Task: estimate the HISS result for interstitial H in amorphous InGaZnO4 (cooled at 270 K/ps) (168-atom sample no. 3) (remark: a learned potential made the glass; not checked against measurements).
Answer: charge transition level ε(+1/-1) below the CBM using the lowest-energy site of each charge state (-1 state restricted to the hydride) -0.70 eV and depth of the thermodynamic transition level ε(+1/-1) below the CBM, using the most stable site for each charge -0.51 eV